Simulation summary

DD-PBE0 predicts that Ti substituting for V in CaV2O6 (C2/m) (1 in 6) (remark: doubtful) has a theoretical widest gap near the Fermi level of 2.860 eV.
r2SCAN+D3(BJ) predicts that a two-dimensional crystal of Br6NaTa (#12) (1L) (remark: doubtful) has a mean electron mass of 1.80 electron masses.
DFT (r2SCAN) gives the Ba_{Rb} defect (site 2 of 2) in ordered Cs0.2Rb0.8I (#166) (1 out of 12) (remark: doubtful: the moment doesn't fit the electron count, so bands are partly filled on this k-mesh) a net spin moment of the cell of 0.778 μB and a largest spin moment on one atom of 0.183 μB.
DFT (PBEsol) predicts that the (11-20) surface of K4NaAt5 (R-3m) (7.5 Å film) has an electron affinity of 2.37 eV.
DFT (PBEsol) predicts that a neutral N vacancy (next to 1 Al, 2 Ga and 1 Y) in YGaAl2N4 (Pm) (32-atom cell, from the pure elements) has a defect formation energy of 2.94 eV.
PET-MAD-S 1.6 (machine-learned potential) gives La3ScZn4 (P4/mmm) an elastic constant C44 of 23.72 GPa, a Poisson's ratio (Hill average) of 0.344, a longitudinal speed of sound in a polycrystal of 3.408 km/s, a transverse speed of sound in a polycrystal of 1.661 km/s and an elastic Debye temperature of 192.5 K.
DD-r2SCANH predicts that the neutral V_{C} defect (3-fold site) in CoC4N2H8O4 (#12) (38-atom supercell) has a theoretical widest gap near the Fermi level of 5.236 eV, a theoretical gap between filled and empty levels of 5.236 eV, a net spin moment of the cell of 6 μB and a largest spin moment on one atom of 2.693 μB.
DFT-LDA predicts that AlCaIr2Zr (#119) (remark: doubtful: it includes the strain energy of another functional's geometry) has an energy of formation of -0.70 eV per atom.
DFT (PBEsol) predicts that the neutral V_{Sr} defect in InOSr3 (#221) (40-atom supercell) has a density of states within about 0.4 eV of the Fermi level of 0.701 states/eV per atom.
DFT (r2SCAN) gives MgS4ScTi (#74) a density of states within about 0.4 eV of the Fermi level of 0.251 states/eV per atom, a spin polarisation near the Fermi level of 93.71 % and a largest spin moment on one atom of 0.840 μB.
MACE-MPA-0 (machine-learned potential) predicts that AgPdZn2 (#225) has a lowest optical phonon at the zone centre (negative if imaginary) of 104.3 cm⁻¹.
r2SCAN+rVV10 predicts that the neutral V_{P} defect in CoHfP (#62) (24-atom supercell) has a theoretical gap between filled and empty levels of 0.000 eV.
DFT (r2SCAN) gives the neutral V_{Rh} defect (site 1 of 2) in GaHfRh6 (#123) (32-atom host supercell, chemical potentials taken from the elemental phases) a defect formation energy of 1.98 eV.
DFT (PBEsol) predicts that Pd6Au2Ag (C2/m) (remark: without LO-TO splitting) has a top optical phonon of 200 cm⁻¹.
DFT (r2SCAN) predicts that the Co_{Rh} defect in Ca2PtRh3 (#166) (1 out of 12) has a density of states within about 0.4 eV of the Fermi level of 0.662 states/eV per atom, a spin polarisation near the Fermi level of -8.83 %, a net spin moment of the cell of 2.454 μB and a largest spin moment on one atom of 1.951 μB.
hybrid DFT (HSE06) predicts that Au substituting for Ni in LaNiCuGa (R3m) (1 in 8) has a density of states within about 0.4 eV of the Fermi level of 0.527 states/eV per atom.